Calculated properties

According to r²SCAN, Ti on Al's site in Al3Sc [Pm-3m] (remark: it's magnetic in only some functionals) has a relaxation volume (216-site supercell) of 6.2 Å³, a distance from the defect atom to the nearest Al atom of 2.86 Å, a Bader charge of the Ti defect atom of 0.70 e and a local magnetic moment of the Ti defect atom along the cell's of 1.25 μB.